Compound, Symmetry, Case, Method, Remark, ΔE_sub [eV]
intermetallic FeRhNi6, P4/mmm, "Ru-on-Fe substitution, substituted fraction x = 1/4", SevenNet-0 (machine-learned potential), -, 0.61
LiIrPb2O6, R3, "In substituting for Pb (site 2 of 2), 1 in 8", DFT (PBEsol), -, -0.79
indium gallium arsenide (In7GaAs8), I-4m2, "Zn-on-In substitution (site 3 of 3), substituted fraction x = 1/14", r2SCAN meta-GGA, doubtful: it includes the strain energy of another functional's geometry, 0.64
strontium tin oxide (Sr2SnO4), Cmce, "Ti-on-Sr substitution, substituted fraction x = 1/8", SCAN+rVV10, doubtful: it includes the strain energy of another functional's geometry, 1.59
barium palladium germanide (BaPd6Ge4), P-6m2, "Zn-on-Ge substitution (9-fold site), substituted fraction x = 1/12", DFT (PBEsol), -, 0.22
CdCN2, R-3m, "Sn-on-Cd substitution, substituted fraction x = 1/8", PET-OMat-S (machine-learned potential), -, 0.63
stannite-type SnZnCu2Se4, -, "Bi-on-Cu substitution, substituted fraction x = 1/10", r²SCAN+SOC, doubtful, 2.26
AgNiTe2, R-3m, "Mg substituting for Ag, 1 in 7", DFT (PBEsol), -, -0.96
rocksalt YN, Fm-3m, "Zr-on-Y substitution, substituted fraction x = 1/27", PET-OMat-S (machine-learned potential), -, -0.53
anti-CdI2-type Ti2O, -, "B-on-O substitution, substituted fraction x = 1/9", DFT (PBEsol), -, 4.66
TiPt9Pd2, P4/mmm, "Ag substituting for Pd, 1 in 4", r2SCAN meta-GGA, -, 0.15
Ti2PtNiGe2, P-4m2, "Si substituting for Ge, 1 in 8", r2SCAN meta-GGA, -, -0.24
Zn4Cd4S5Te3, P3m1, "Br-on-S substitution (site 5 of 5), substituted fraction x = 1/15", DFT-LDA, doubtful: it includes the strain energy of another functional's geometry, 0.77
GaSiTe4, I-4, "I-on-Te substitution, substituted fraction x = 1/20", r2SCAN meta-GGA, -, -0.67
Li2CoSnS4, Pc, "Zn substituting for Li (site 2 of 2), 1 in 8", r²SCAN+rVV10, -, 1.53
cadmium zinc sulfide (CdZn3S4), P-4m2, "In-on-Zn substitution (site 1 of 2), substituted fraction x = 1/12", HSE06 hybrid DFT, doubtful: it includes the strain energy of another functional's geometry, 1.99
scandium indium aluminum nitride (Sc2InAl3N6), P-3m1, "B-on-Al substitution (site 2 of 2), substituted fraction x = 1/12", DFT (PBEsol), -, 4.16
γ-AlTi, -, "Ru-on-Ti substitution, substituted fraction x = 1/16", optB88-vdW, doubtful: it includes the strain energy of another functional's geometry, 0.07
Pt2V2S3Se5, Cm, "Cl-on-S substitution (site 2 of 3), substituted fraction x = 1/6", r²SCAN+rVV10, doubtful: it includes the strain energy of another functional's geometry, -0.04
hafnium zirconium nitride (Hf3ZrN2), P-3m1, "O-on-N substitution (next to 6 Hf), substituted fraction x = 1/12", DFT (PBEsol), -, -1.31
Y2AuP2O, C2/m, "S substituting for O, 1 in 6", SevenNet-0 (machine-learned potential), -, 3.22
Pd3Ni, C2/m, "Pt substituting for Pd (site 1 of 3), 1 in 24", MACE-MPA-0 (machine-learned potential), -, -0.20
CV2, P-3m1, "Fe-on-vanadium substitution, substituted fraction x = 1/18", r2SCAN meta-GGA, -, 1.78
Pd5AuAs, P4/mmm, "Pt substituting for Pd (11-fold site), 1 in 20", BEEF-vdW, doubtful: it includes the strain energy of another functional's geometry, 0.19